DFT results

Q: What does HSE06 (partly with r2SCAN force constants) + T-matrix and Boltzmann transport give for Se replacing O in cubic indium oxide (relaxed off-site Se, interstitial–vacancy-like configuration, defect charge +4, excluding scattering by free electrons and holes) (remark: the same calculation in r2SCAN missed its lab check on dopants that give free carriers; the defect's scattering is probably a little low)?
A: The lattice contribution to the thermal conductivity at room temperature with 1 × 10¹⁷ defects per cm³ is 12.7 W/m-K, the phonon thermal conductivity at room temperature and a defect density of 1 × 10¹⁸ cm⁻³ is 12.5 W/m-K, the lattice thermal conductivity (LTC) with 1 × 10^19 defects/cm^3 at room temperature is 10.7 W/m-K and the phononic thermal conductivity at room temperature with 1 × 10²⁰ defects per cubic centimeter is 6.39 W/m-K.